Simulation summary

formula & symmetry & theory & computed energy band gap [eV] \\
\hline
ZrIr$_{3}$B$_{2}$ & P6/mmm, #191 & r2SCAN & 0.0 \\